First-principles data

| Formula | Space group | Case | Theory | a-axis lattice constant [Å] | Unit-cell edge length b [Å] | Unit cell dimension c [Å] | avg. dopant–NN distance (2 neighbors) [Å] | per-atom volume change ΔV/V0 [%] |
|---|---|---|---|---|---|---|---|---|
| SrB2S4 | #9 | substitutional N on the S site (site 2 of 4), 1 in every 24 substituted | hybrid DFT (HSE06) | 6.495 | 15.53 | 5.870 | 1.479 | -0.755 |